First-principles data

Calculations on the band of the antisymmetric C-H stretch of CH3 bonded to C (the higher in wavenumber of 2 such; one mode per cell) at the reacting site after the step O-MoCl4* + BEt3 → O-MoEtCl3* + BEt2Cl (earlier: MoCl5 binds at O-H and loses Cl as HCl) on Q³ α-cristobalite SiO<sub>2</sub>(101) surface (4.9 SiOH nm⁻²) (1.6 nm² per periodic cell) with rev-vdW-DF2 (remark: the product may have lower forms) yield a mean bond length ⟨r⟩ of the stretching bonds of 1.103 Å. With HSE06 on r²SCAN geometries, we obtain for an O atom (bonded to 3 In and 1 Ga; 2.37 Å from the defect) at interstitial H (charge -1; as a hydroxyl; nearest metals In at 2.1 Å, In at 2.4 Å, In at 2.4 Å, In at 2.7 Å and In at 2.8 Å) in amorphous oxide of In and Ga in the atomic ratio 2:1 (remark: such values missed their lab check; a learned potential made the glass; the structure isn't a minimum in HSE06; it may ionize in a larger cell; metals trap two of the electrons, and in HSE06 such forms are almost never as stable as charge +1) a NQCC C_Q for ¹⁷O of 2.98 MHz.